When Cu$_2$SiSe$_3$ (Cmc2$_1$, No. 36) is calculated with PET-OMAD-S (machine-learned potential), the shear modulus (Hill average) is 29.26 GPa, the Young's modulus (Hill average) is 77.19 GPa, the Poisson's ratio (Hill average) is 0.319, the longitudinal speed of sound in a polycrystal is 4.535 km/s, the transverse speed of sound in a polycrystal is 2.338 km/s and the elastic Debye temperature is 285.8 K. When Co$_2$Ag$_2$CuIr (C2/m, No. 12) is calculated with PET-OMat-S (machine-learned potential), the lowest optical phonon at the zone centre (negative if imaginary) is 22.25 cm⁻¹. When Co6N (P-31m) (spins ferromagnetic) is calculated with vdW-DF-C09 (remark: doubtful: it includes the strain energy of another functional's geometry), the energy of formation is -0.04 eV per atom. When Ni$_5$CuAl$_4$ (P4/mmm, No. 123) is calculated with PBEsol (remark: without LO-TO splitting), the top optical phonon is 371 cm⁻¹. We ran r²SCAN on Ba$_4$Au$_8$SnBiAs$_6$ (I$\bar{4}$2m, No. 121) and found that its computed band gap is 0.00 eV. When Ta8Hg (I4/mmm) (+2.4% uniaxial strain along [110]) is calculated with rMS-RPBEl, the density of states within about 0.2 eV of the Fermi level is 0.838 states/eV per atom. When CsNa2VO4 (I-42m) is calculated with r²SCAN (remark: doubtful), the hole mass (harmonic mean over directions) is 2.173 m_e. When AuAlSe$_2$ (R$\bar{3}$m, No. 166) is calculated with PET-OMAD-S (machine-learned potential), the volume is 22.4 Å³ per atom. We ran r²SCAN on PSO (I4/mmm, No. 139) and found that its density of states within about 0.2 eV of the Fermi level is 0.111 states/eV per atom. We ran HISS on In$_7$Pb$_5$ (Pmm2, No. 25) (+2.25% biaxial strain in the (001) plane, other dimensions held) and found that its density of states within about 0.4 eV of the Fermi level is 0.417 states/eV per atom and its mean in-plane stress, positive in tension is 1.858 GPa. We ran HSE06 on Al$_8$As$_3$Sb$_5$ (R3m, No. 160) (at 2 GPa) and found that its lattice constant a is 4.191 Å, its lattice constant c is 82.24 Å, its density is 4.180 g/cm³, its mean distance to the nearest neighbour is 2.536 Å, its shortest distance from Sb to its first shell of neighbours is 2.600 Å and its longest distance from Sb to its first shell of neighbours is 2.638 Å. When MgCdHg2Se4 (Pmm2) is calculated with PBEsol+D3(BJ) (remark: doubtful: it includes the strain energy of another functional's geometry), the energy of formation is -0.45 eV per atom. When Hf$_3$Co$_2$Ag$_3$ (P$\bar{6}$2m, No. 189) is calculated with HSE06 (remark: doubtful: it includes the strain energy of another functional's geometry), the energy of formation is -0.07 eV per atom. When Li$_2$MgHgF$_6$ (P4/mmm, No. 123) is calculated with r2SCAN+D3(BJ), the lattice constant a is 4.215 Å, the lattice constant c is 8.588 Å, the density is 3.840 g/cm³ and the mean distance to the nearest neighbour is 2.142 Å. When CdLi$_2$SiTe$_4$ (I$\bar{4}$2m, No. 121) is calculated with PBEsol, the shear modulus (Hill average) is 10.12 GPa, the Young's modulus (Hill average) is 27.29 GPa, the elastic constant C11 is 43.32 GPa, the elastic constant C12 is 29.84 GPa and the elastic constant C13 is 22.86 GPa. When Tl$_2$CuCl$_2$Br$_2$ (I4/mmm, No. 139) is calculated with MACE-MPA-0 (machine-learned potential), the volume is 29.3 Å³ per atom. When IrNiGe2Si2 (R-3m) is calculated with MACE-MPA-0 (machine-learned potential), the shear modulus (Hill average) is 34.24 GPa, the Young's modulus (Hill average) is 95.63 GPa, the elastic constant C11 is 186.3 GPa, the elastic constant C12 is 129.7 GPa, the elastic constant C13 is 134.1 GPa and the elastic constant C33 is 222.6 GPa. When NbTa (Cmmm, No. 65) (on the lattice of NbMo) is calculated with PBEsol, the density of states within about 0.2 eV of the Fermi level is 1.288 states/eV per atom and the mean Fermi velocity is 5.810 10⁵ m/s. We ran r²SCAN on Pb$_3$SnSeTe$_2$S (Pmm2, No. 25) (+0.8% biaxial strain in the (001) plane) and found that its volume is 31.4 Å³ per atom. We ran PBEsol on In2BiS (R-3m) and found that its density of states within about 0.2 eV of the Fermi level is 0.530 states/eV per atom. When W6PtNi (P4/mmm) is calculated with MACE-MPA-0 (machine-learned potential), the elastic constant C44 is 97.42 GPa, the Poisson's ratio (Hill average) is 0.378, the longitudinal speed of sound in a polycrystal is 4.613 km/s, the transverse speed of sound in a polycrystal is 2.045 km/s and the elastic Debye temperature is 277.7 K. When Zr$_6$CrSb$_2$ (P$\bar{6}$2m, No. 189) (-1% uniaxial strain along [1-100]) is calculated with r²SCAN, the lattice constant a is 7.742 Å, the lattice constant c is 3.699 Å, the density is 7.230 g/cm³, the mean distance to the nearest neighbour is 2.832 Å, the shortest distance from Cr to its first shell of neighbours is 2.596 Å and the longest distance from Cr to its first shell of neighbours is 2.641 Å. We ran PBEsol on MnFeCo$_4$Ga$_2$ (R3m, No. 160) (R3m order with 50% unlike pairs) and found that its volume is 11.2 Å³ per atom. When Co$_2$Pd$_2$Cu (I4mm, No. 107) is calculated with PBEsol, the net moment is 0.75 μB per atom. When CdBi$_2$O$_6$ (P$\bar{3}$1m, No. 162) is calculated with r²SCAN, the computed band gap is 0.32 eV. When CTe2 (Pbcn) (at 1 GPa) is calculated with TASK, the hole mass (harmonic mean over directions) is 0.356 m_e. When 1T-TaTe2 (P-3m1) is calculated with r2SCAN+D3(BJ), the density of states within about 0.2 eV of the Fermi level is 0.573 states/eV per atom and the mean Fermi velocity is 5.216 10⁵ m/s. When Fe2AuNi4 (Imm2) is calculated with r²SCAN, the density of states within about 0.2 eV of the Fermi level is 0.823 states/eV per atom, the spin polarisation near the Fermi level is -63.34 % and the largest spin moment on one atom is 3.059 μB. We ran PBEsol on Hf$_4$WIn$_3$ (P4/mmm, No. 123) and found that its volume is 20.4 Å³ per atom. When V$_5$Zn$_2$Al (I4/mmm, No. 139) is calculated with r2SCAN+SOC, the density of states within about 0.2 eV of the Fermi level is 0.794 states/eV per atom. We ran PBEsol on Co3Cu8 (C2/m) and found that its density is 9.352 g/cm³, its mean distance to the nearest neighbour is 2.448 Å, its lattice constant a is 8.069 Å, its lattice constant b is 3.476 Å, its lattice constant c is 8.945 Å and its β of the conventional cell is 104.1 °. When CoNiGe$_2$Si$_2$ (R3m, No. 160) is calculated with LDA, the density of states within about 0.2 eV of the Fermi level is 0.232 states/eV per atom.